First-principles data

formula; system; functional; remark; ⁶⁷Zn C_Q [MHz]
amorphous InGaZnO4 (cooled at 270 K/ps); "Zn atom (bonded to 4 O; 3.12 Å from the defect) at an O vacancy (charge +2; the missing O was bonded to 1 In, 1 Ga and 1 Zn; nearest metals Ga at 1.7 Å, Zn at 2.4 Å, In at 2.9 Å, Zn at 3.1 Å and In at 3.6 Å)"; LAK on r²SCAN geometries; "such values missed their lab check; a learned potential made the glass; the structure isn't a minimum in HSE06"; 20.8